First-principles data

Task: estimate the r2SCAN meta-GGA result for the Mg2Pd3Sn2(11-20) surface (R3m) (9.0 Å film).
Answer: work function φ 4.22 eV